Simulation summary

We ran r2SCAN meta-GGA on carbon substituting for aluminum complexed with germanium substituting for aluminum in alpha-Al₂O₃ (charge 0, C3 symmetry, atom: the defect's C, with 3 O and 1 Al as neighbours) and found that its Einstein wavenumber ν̃_E in the stiffest direction with the remaining atoms held fixed is 878 cm⁻¹, its Einstein-oscillator wavenumber ν̃_E for one atom vibrating along its second-stiffest axis in an otherwise rigid lattice is 717 cm⁻¹ and its Einstein wavenumber along the softest principal axis (all other atoms fixed) is 714 cm⁻¹.
When nitrogen substituting for oxygen complexed with tantalum substituting for hafnium in polar orthorhombic HfO₂ (Pca2₁, No. 29) (charge +1, at a 3-fold site of O, C1 symmetry, atom: the defect's N, with 1 Ta, 2 Hf and 4 O as neighbours) is calculated with r2SCAN meta-GGA, the Einstein wavenumber ν̃_E in the stiffest direction with the remaining atoms held fixed is 684 cm⁻¹, the Einstein-oscillator wavenumber ν̃_E for one atom vibrating along its second-stiffest axis in an otherwise rigid lattice is 450 cm⁻¹ and the Einstein wavenumber along the softest principal axis (all other atoms fixed) is 364 cm⁻¹.
We ran PBEsol at r2SCAN's lattice on sulfur substituting for silicon in 4H-SiC (P6₃mc, No. 186) (4H polytype, charge -1, Cs symmetry, atom: the defect's S, with 3 C as neighbours) and found that its Einstein wavenumber ν̃_E in the stiffest direction with the remaining atoms held fixed (supercell of 96 sites, one k-point) is 377 cm⁻¹.
When carbon substituting for arsenic complexed with a hydrogen interstitial defect in CuAu-I ordered In₀.₅Ga₀.₅As (P4̄m2, No. 115) (In and Ga in alternate (001) planes (the real alloy is mostly random), charge 0, Cs symmetry, atom: the defect's H, with 1 C as neighbours) is calculated with r2SCAN meta-GGA (remark: the structure may be metastable in r2SCAN), the Einstein wavenumber ν̃_E in the stiffest direction with the remaining atoms held fixed is 2749 cm⁻¹, the Einstein-oscillator wavenumber ν̃_E for one atom vibrating along its second-stiffest axis in an otherwise rigid lattice is 784 cm⁻¹ and the Einstein wavenumber along the softest principal axis (all other atoms fixed) is 705 cm⁻¹.
We ran r2SCAN meta-GGA on N on O's site next to Y on Zr's site in HfZrO4 (Pc) (polar orthorhombic phase, Hf and Zr in alternate (001) planes, charge +3, at a 3-fold site of O, C1 symmetry, atom: the defect's N, with 2 O, 2 Hf and 1 Y as neighbours) and found that its Einstein wavenumber ν̃_E in the stiffest direction with the remaining atoms held fixed is 902 cm⁻¹, its Einstein-oscillator wavenumber ν̃_E for one atom vibrating along its second-stiffest axis in an otherwise rigid lattice is 799 cm⁻¹ and its Einstein wavenumber along the softest principal axis (all other atoms fixed) is 437 cm⁻¹.
When gallium substituting for aluminum complexed with silicon substituting for aluminum in wurtzite AlN (charge +1, C1 symmetry, atom: the defect's Si, with 4 N as neighbours) is calculated with RPBE at r2SCAN's lattice, the Einstein wavenumber ν̃_E in the stiffest direction with the remaining atoms held fixed is 552 cm⁻¹.
When nitrogen substituting for oxygen in monoclinic Ga₂O₃ (charge 0, at a 3-fold site of O, Cs symmetry, atom: the defect's N, with 3 Ga as neighbours) is calculated with r2SCAN meta-GGA, the Einstein wavenumber ν̃_E in the stiffest direction with the remaining atoms held fixed is 706 cm⁻¹, the Einstein-oscillator wavenumber ν̃_E for one atom vibrating along its second-stiffest axis in an otherwise rigid lattice is 695 cm⁻¹ and the Einstein wavenumber along the softest principal axis (all other atoms fixed) is 341 cm⁻¹.
We ran r2SCAN meta-GGA on carbon substituting for oxygen complexed with tin substituting for indium in c-In₂O₃ (charge 0, C1 symmetry, atom: the defect's C, with 1 Sn and 3 In as neighbours) and found that its Einstein wavenumber ν̃_E in the stiffest direction with the remaining atoms held fixed is 713 cm⁻¹, its Einstein-oscillator wavenumber ν̃_E for one atom vibrating along its second-stiffest axis in an otherwise rigid lattice is 573 cm⁻¹ and its Einstein wavenumber along the softest principal axis (all other atoms fixed) is 430 cm⁻¹.
We ran PBEsol at r2SCAN's lattice on C on B's site next to S on N's site in BN (F-43m) (charge +1, C3v symmetry, atom: the defect's C, with 3 N and 1 S as neighbours) and found that its Einstein wavenumber ν̃_E in the stiffest direction with the remaining atoms held fixed is 979 cm⁻¹.
We ran RPBE at r2SCAN's lattice on chlorine substituting for oxygen in monoclinic ZrO₂ (charge -1, at a 3-fold site of O, C1 symmetry, atom: the defect's Cl, with 3 Zr and 8 O as neighbours) and found that its Einstein wavenumber ν̃_E in the stiffest direction with the remaining atoms held fixed is 417 cm⁻¹.
When interstitial H next to interstitial H in zinc-blende CdTe (F-43m) (charge 0, D2d symmetry, atom: one of the defect's two H, with 1 H as neighbours) is calculated with r2SCAN meta-GGA, the Einstein wavenumber ν̃_E in the stiffest direction with the remaining atoms held fixed is 3019 cm⁻¹, the Einstein-oscillator wavenumber ν̃_E for one atom vibrating along its second-stiffest axis in an otherwise rigid lattice is 436 cm⁻¹ and the Einstein wavenumber along the softest principal axis (all other atoms fixed) is 269 cm⁻¹.
We ran r2SCAN meta-GGA on Hf on Y's site next to interstitial H in cubic Y2O3 (Ia-3) (charge 0, C1 symmetry, atom: the defect's H, with 4 Y and 6 O as neighbours) and found that its Einstein wavenumber ν̃_E in the stiffest direction with the remaining atoms held fixed is 1158 cm⁻¹, its Einstein-oscillator wavenumber ν̃_E for one atom vibrating along its second-stiffest axis in an otherwise rigid lattice is 1096 cm⁻¹ and its Einstein wavenumber along the softest principal axis (all other atoms fixed) is 918 cm⁻¹.